{"compound": "Bi2 Pd9 Te1", "space_group": "P4/mmm", "method": "DFT-r2SCAN", "volume [Å³/atom]": 17.1}